{"formula": "Cu₂PdSi", "sg": "No. 139", "xc": "WC", "remark": "doubtful: it includes the strain energy of another functional's geometry", "energy of formation [eV/atom]": -0.25}
{"formula": "Ag₂Pd₅Te", "sg": "No. 107", "xc": "optB86b-vdW", "energy of formation [eV/atom]": -0.12}
{"formula": "Ag₂GaLa₄Zn", "sg": "No. 160", "case": "R3m order with 75% unlike pairs", "xc": "r2SCAN meta-GGA", "energy of formation [eV/atom]": -0.38}
{"formula": "Gd2CuO4", "sg": "I4/mmm", "xc": "SevenNet-l3i5 (machine-learned potential)", "energy of formation [eV/atom]": -2.63}
{"formula": "NiTaTi₂", "sg": "No. 40", "xc": "SevenNet-0 (machine-learned potential)", "energy of formation [eV/atom]": -0.19}
{"formula": "As₂Ni₈P", "sg": "No. 12", "xc": "MACE-MPA-0 (machine-learned potential)", "energy of formation [eV/atom]": -0.28}
{"formula": "SbAuF6", "sg": "Fm-3m", "xc": "SevenNet-l3i5 (machine-learned potential)", "energy of formation [eV/atom]": -1.84}
{"formula": "C₂Cr₄GaNi", "sg": "No. 187", "xc": "rSCAN", "energy of formation [eV/atom]": 0.09}
{"formula": "BeHg₂Se₅Zn₂", "sg": "No. 160", "xc": "r2SCAN meta-GGA", "energy of formation [eV/atom]": -0.55}
{"formula": "Pt2NiCo3", "sg": "C2/m", "xc": "r2SCAN meta-GGA", "energy of formation [eV/atom]": -0.06}
{"formula": "ClHNa₂", "sg": "No. 123", "xc": "SCAN", "energy of formation [eV/atom]": -1.13}
{"formula": "Cs₂MgP₂Pb", "sg": "No. 115", "xc": "rSCAN", "remark": "doubtful: it includes the strain energy of another functional's geometry", "energy of formation [eV/atom]": -0.40}
{"formula": "In₃PdRh₂Y₃", "sg": "No. 189", "xc": "r2SCAN+rVV10", "remark": "doubtful: it includes the strain energy of another functional's geometry", "energy of formation [eV/atom]": -0.87}
{"formula": "NbSn₂TaY₂", "sg": "No. 115", "xc": "DFT (PBEsol)", "energy of formation [eV/atom]": -0.47}
{"formula": "Au₂CuNiSn₂", "sg": "No. 71", "xc": "r2SCAN meta-GGA", "energy of formation [eV/atom]": -0.08}
{"formula": "In₃LaMgPt", "sg": "No. 51", "xc": "vdW-DF-C09", "remark": "doubtful: it includes the strain energy of another functional's geometry", "energy of formation [eV/atom]": -0.59}
{"formula": "Mg₄MnSTe₄", "sg": "No. 82", "xc": "r2SCAN meta-GGA", "energy of formation [eV/atom]": -1.07}
{"formula": "C₃Hf₄O", "sg": "No. 166", "xc": "DFT (PBEsol)", "energy of formation [eV/atom]": -1.43}
{"formula": "RuV₇", "sg": "No. 139", "xc": "DFT-LDA", "energy of formation [eV/atom]": -0.17}
{"formula": "Fe₃Ni₁₂Pd", "sg": "No. 123", "xc": "BEEF-vdW", "remark": "doubtful: it includes the strain energy of another functional's geometry", "energy of formation [eV/atom]": -0.03}
{"formula": "Ga₄Mn₃PdY₂", "sg": "No. 115", "xc": "r2SCAN meta-GGA", "energy of formation [eV/atom]": -0.48}
{"formula": "Cl₆K₂NaU", "sg": "No. 225", "xc": "SOGGA", "remark": "doubtful: it includes the strain energy of another functional's geometry", "energy of formation [eV/atom]": -1.68}
{"formula": "FeRh₄Sn₂Zn", "sg": "No. 123", "xc": "HSE06 hybrid DFT", "remark": "not the ground state; doubtful: it includes the strain energy of another functional's geometry", "energy of formation [eV/atom]": -0.65}
{"formula": "AgBiSr₂", "sg": "No. 123", "case": "started as P4/mmm (form 2)", "xc": "HSE06 hybrid DFT", "remark": "doubtful: it includes the strain energy of another functional's geometry", "energy of formation [eV/atom]": -0.64}
{"formula": "CRu₆Sc₂", "sg": "No. 225", "xc": "DFT (PBEsol)", "energy of formation [eV/atom]": -0.18}
{"formula": "Zr4V4SiGe3", "sg": "Pm", "xc": "DFT (PBEsol)", "energy of formation [eV/atom]": -0.72}
{"formula": "Pt3Ag2Cu2", "sg": "I4mm", "xc": "vdW-DF3-opt2", "remark": "doubtful: it includes the strain energy of another functional's geometry", "energy of formation [eV/atom]": -0.02}
{"formula": "AgMgY₂", "sg": "No. 119", "xc": "OFR2", "remark": "doubtful: it includes the strain energy of another functional's geometry", "energy of formation [eV/atom]": -0.09}
{"formula": "Cr₅V₃", "sg": "No. 229", "xc": "DFT (PBEsol)", "energy of formation [eV/atom]": -0.08}
{"formula": "AgAu₂CsSe₂", "sg": "No. 12", "xc": "LAK", "remark": "doubtful: it includes the strain energy of another functional's geometry", "energy of formation [eV/atom]": -0.65}
{"formula": "CrFe₃Ti₄", "sg": "No. 123", "xc": "DFT-LDA", "remark": "doubtful: it includes the strain energy of another functional's geometry", "energy of formation [eV/atom]": -0.40}
{"formula": "lutetium bismuthide (LuBi)", "sg": "No. 221", "xc": "r2SCAN meta-GGA", "energy of formation [eV/atom]": -0.53}